We ran r2SCAN ΔSCF on an In atom (with a share of the trapped electrons; neighbours O at 2.17, 2.18, 2.18 and 2.24 Å; nearest metal Ga at 2.62 Å; 3.84 Å from the defect) at interstitial H (charge -1; as a hydroxyl; nearest metals Ga at 2.6 Å, Ga at 2.7 Å, Zn at 2.8 Å, In at 2.9 Å and In at 3.0 Å) in InGaZnO4 in a low-density amorphous state at 5.53 g/cm³ (remark: not checked against measurements; a learned potential made the glass; metals trap two of the electrons, and in HSE06 such forms are almost never as stable as charge +1; includes a lasting rearrangement of the glass; without the cell's charged background, about 0.2 eV higher per unit of positive charge) and found that its core-level In 3d binding-energy shift (relative to its element's mean in the defect-free film) is -0.38 eV.